DFT results

* ScFe2Ga4 [I4/mmm, no. 139], at 8 GPa: LDA electronic DOS in a window of about ±0.2 eV centered on the Fermi energy 0.615 states/eV per atom, spin polarization near the Fermi level -4.85 %, maximum site-projected spin moment 1.571 μB
* ZrHfPd2Si4 [Pm]: WC electronic DOS in a window of about ±0.2 eV centered on the Fermi energy 0.372 states/eV per atom